Calculated properties

| crystal | case | method | remark | result |
|---|---|---|---|---|
| isolated neutral Co–Ir diatomic system | different orbitals for different spins, lowest state found | scalar-relativistic r2SCAN | - | expectation value of S² (1.4 Å apart) 2.01; expectation value of S² (1.5 Å apart) 6.03; expectation value of S² (1.6 Å apart) 6.03; expectation value of S² (1.8 Å apart) 6.04; expectation value of S² (2 Å apart) 12.07 |
| gas-phase reaction PH2(NMe2) → PH + HNMe2 | - | PBE0-D3(BJ) | not checked against measurements | reaction enthalpy at 298 K 206.6 kJ/mol; reaction entropy at 298 K and 1 bar 146 J/(mol K) |